formula  symmetry  functional  result
Cs2Pt3US6  No. 69  r²SCAN+rVV10  mean atoms-in-molecules (AIM) basin volume for Cs 36.3 Å^3; mean atoms-in-molecules (AIM) basin volume for Pt 21.5 Å^3; mean atoms-in-molecules (AIM) basin volume for U 18.7 Å^3; mean atoms-in-molecules (AIM) basin volume for S 25.9 Å^3
Ag2FeAlO4  P-3m1  r²SCAN+U  mean atoms-in-molecules (AIM) basin volume for Ag 17.4 Å^3; mean atoms-in-molecules (AIM) basin volume for Fe 7.3 Å^3; mean atoms-in-molecules (AIM) basin volume for Al 3.4 Å^3; mean atoms-in-molecules (AIM) basin volume for O 12.1 Å^3
TaNbW  No. 12  r2SCAN meta-GGA  mean atoms-in-molecules (AIM) basin volume for Ta 16.5 Å^3; mean atoms-in-molecules (AIM) basin volume for Nb 15.6 Å^3; mean atoms-in-molecules (AIM) basin volume for W 19.5 Å^3
La2MgNi3Sb4  No. 115  r2SCAN meta-GGA  mean atoms-in-molecules (AIM) basin volume for La 23.1 Å^3; mean atoms-in-molecules (AIM) basin volume for Mg 6.3 Å^3; mean atoms-in-molecules (AIM) basin volume for Ni 16.3 Å^3; mean atoms-in-molecules (AIM) basin volume for Sb 28.7 Å^3
VCr  Imma  r2SCAN meta-GGA  mean atoms-in-molecules (AIM) basin volume for V 11.6 Å^3; mean atoms-in-molecules (AIM) basin volume for Cr 13.6 Å^3
MgAg3Zn4  No. 71  r2SCAN meta-GGA  mean atoms-in-molecules (AIM) basin volume for Mg 5.9 Å^3; mean atoms-in-molecules (AIM) basin volume for Ag 20.4 Å^3; mean atoms-in-molecules (AIM) basin volume for Zn 14.7 Å^3
C20H15Br2NO  No. 2  r²SCAN+rVV10  mean atoms-in-molecules (AIM) basin volume for C 10.7 Å^3; mean atoms-in-molecules (AIM) basin volume for H 6.5 Å^3; mean atoms-in-molecules (AIM) basin volume for O 16.0 Å^3; mean atoms-in-molecules (AIM) basin volume for N 12.7 Å^3; mean atoms-in-molecules (AIM) basin volume for Br 36.4 Å^3
EuAl2O(BO3)2  No. 155  r2SCAN meta-GGA  mean atoms-in-molecules (AIM) basin volume for Eu 18.6 Å^3; mean atoms-in-molecules (AIM) basin volume for Al 3.6 Å^3; mean atoms-in-molecules (AIM) basin volume for B 1.6 Å^3; mean atoms-in-molecules (AIM) basin volume for O 18.0 Å^3
Ti4Co3Ni  No. 166  r2SCAN meta-GGA  mean atoms-in-molecules (AIM) basin volume for Ti 10.0 Å^3; mean atoms-in-molecules (AIM) basin volume for Co 16.9 Å^3; mean atoms-in-molecules (AIM) basin volume for Ni 16.5 Å^3
NaCeIn2I6  No. 146  r²SCAN+U  mean atoms-in-molecules (AIM) basin volume for Na 10.6 Å^3; mean atoms-in-molecules (AIM) basin volume for Ce 22.6 Å^3; mean atoms-in-molecules (AIM) basin volume for In 34.8 Å^3; mean atoms-in-molecules (AIM) basin volume for I 55.4 Å^3
LiCuCl4  No. 14  r²SCAN+rVV10  mean atoms-in-molecules (AIM) basin volume for Li 3.6 Å^3; mean atoms-in-molecules (AIM) basin volume for Cu 10.3 Å^3; mean atoms-in-molecules (AIM) basin volume for Cl 27.0 Å^3
Bi2MgSe4  No. 166  r²SCAN+rVV10  mean atoms-in-molecules (AIM) basin volume for Mg 6.4 Å^3; mean atoms-in-molecules (AIM) basin volume for Bi 23.8 Å^3; mean atoms-in-molecules (AIM) basin volume for Se 33.2 Å^3
Ca2Ir2Ga3  No. 12  r2SCAN meta-GGA  mean atoms-in-molecules (AIM) basin volume for Ca 14.0 Å^3; mean atoms-in-molecules (AIM) basin volume for Ir 27.0 Å^3; mean atoms-in-molecules (AIM) basin volume for Ga 18.2 Å^3
Ba3LuB9O18  No. 176  r2SCAN meta-GGA  mean atoms-in-molecules (AIM) basin volume for Ba 24.7 Å^3; mean atoms-in-molecules (AIM) basin volume for Lu 11.9 Å^3; mean atoms-in-molecules (AIM) basin volume for B 1.5 Å^3; mean atoms-in-molecules (AIM) basin volume for O 15.3 Å^3
TlCuHfSe3  No. 63  r2SCAN meta-GGA  mean atoms-in-molecules (AIM) basin volume for Tl 29.0 Å^3; mean atoms-in-molecules (AIM) basin volume for Cu 13.4 Å^3; mean atoms-in-molecules (AIM) basin volume for Hf 13.3 Å^3; mean atoms-in-molecules (AIM) basin volume for Se 29.2 Å^3
SrPtGeSi2  No. 107  r2SCAN meta-GGA  mean atoms-in-molecules (AIM) basin volume for Sr 17.5 Å^3; mean atoms-in-molecules (AIM) basin volume for Pt 26.0 Å^3; mean atoms-in-molecules (AIM) basin volume for Ge 20.6 Å^3; mean atoms-in-molecules (AIM) basin volume for Si 16.0 Å^3